formula  case  theory  remark  result
hydrolytic cleavage of the Ge–F bond of [GeF4–F]⁻ by aqueous acid (H3O⁺)  3 further explicit waters, etchant at 1 mol/L, associative path  LC-ωPBE-D3(BJ)/SMD//B3LYP-D4  this method missed its lab check  Gibbs energy of activation at 25 °C taken as the largest increase from the reactants or any preceding minimum 63.0 kJ/mol; log10 of the Eyring rate constant per bond (s⁻¹) at 25 °C and 1 M etchant 1.8
OH⁻-induced rupture of the P–O linkage of PH(O)(OCH2CH3)-OCH2CH3 in aqueous medium  3 further explicit waters, etchant at 1 mol/L, associative path  ωB97M-V/SMD//B3LYP-D4  this method missed its lab check  Gibbs energy of activation at 25 °C taken as the largest increase from the reactants or any preceding minimum 66.4 kJ/mol; log10 of the Eyring rate constant per bond (s⁻¹) at 25 °C and 1 M etchant 1.2; log_10 of the per-bond second-order Eyring rate constant (M⁻¹ s⁻¹) at 25 °C in the dilute limit 1.2
aqueous cleavage of the Si-O bond of Si(CH3)2(CH2OC(O)(C(CH3)(=CH2)))-OCH3 by acid hydrolysis with H3O⁺  3 further explicit waters, etchant at 1 mol/L, associative path  PBE0-D3(BJ)/SMD//B3LYP-D4  this method missed its lab check  Gibbs energy of activation at 25 °C taken as the largest increase from the reactants or any preceding minimum 60.7 kJ/mol; log10 of the Eyring rate constant per bond (s⁻¹) at 25 °C and 1 M etchant 2.2
the aqueous cleavage of the Sn-O bond of Sn(CH3)(OH)2-OSn(OH)2CH3 (a cluster model of a tin-oxo resist) by acetic acid  3 further explicit waters, etchant at 1 mol/L, a path on which the metal first binds the new group  LC-ωPBE-D3(BJ)/SMD//B3LYP-D4  this method missed its lab check; rough, as its top isn't a saddle; the metal has fewer neighbors than in many solids, so may react far more easily than its film; the metal may hold too few waters; ωB97M-V's barriers on metals are below measured ones; forms with a further bridge, which can be much lower, were left out  Gibbs energy of activation at 25 °C taken as the largest increase from the reactants or any preceding minimum 21.5 kJ/mol; log10 of the Eyring rate constant per bond (s⁻¹) at 25 °C and 1 M etchant 9.0
cleavage of the Ge–O bond by aqueous HF2⁻ in the Ge(OH)3-OGe(OH)3 cluster model of GeO2  3 further explicit waters, etchant at 1 mol/L, associative path  r2SCAN-D4/SMD//B3LYP-D4  this method missed its lab check  Gibbs energy of activation at 25 °C taken as the largest increase from the reactants or any preceding minimum 18.3 kJ/mol; log10 of the Eyring rate constant per bond (s⁻¹) at 25 °C and 1 M etchant 9.6
the aqueous cleavage of the Zn-O bond of Zn(OH)(H2O)2-OZn(OH)(H2O)2 (a cluster model of an oxide of In, Ga, Zn or Sn, such as IGZO or ITO) by H2SO4  3 further explicit waters, etchant at 1 mol/L, its parts already together, an alternative to the lowest path found, a path on which the metal first binds the new group  ωB97M-V/SMD//B3LYP-D4  this method missed its lab check; the metal has fewer neighbors than in many solids, so may react far more easily than its film; the metal may hold too few waters; ωB97M-V's barriers on metals are below measured ones; forms with a further bridge, which can be much lower, were left out  Gibbs energy of activation at 25 °C taken as the largest increase from the reactants or any preceding minimum 56.9 kJ/mol
oxidation of the Ge-H bond in the SiGe cluster model Ge(SiH3)2F-H by aqueous peracetic acid  3 further explicit waters, etchant at 1 mol/L, multistep oxidation  r2SCAN-D4/SMD//B3LYP-D4  this method missed its lab check; B3LYP-D4 and ωB97M-V disagree, so the saddle may be misplaced; ωB97M-V's barriers for Ge and SiGe are far above those from measured etch rates  Gibbs energy of activation at 25 °C taken as the largest increase from the reactants or any preceding minimum 60.9 kJ/mol; log10 of the Eyring rate constant per bond (s⁻¹) at 25 °C and 1 M etchant 2.1
aqueous cleavage of the Ge-Ge bond of GeH3-GeH3 (a cluster model of germanium) by F⁻  3 further explicit waters, etchant at 1 mol/L, direct path with no adduct  PBE0-D3(BJ)/SMD//B3LYP-D4  this method missed its lab check; ωB97M-V's barriers for Ge and SiGe are far above those from measured etch rates  Gibbs energy of activation at 25 °C taken as the largest increase from the reactants or any preceding minimum 152.5 kJ/mol; log10 of the Eyring rate constant per bond (s⁻¹) at 25 °C and 1 M etchant -13.9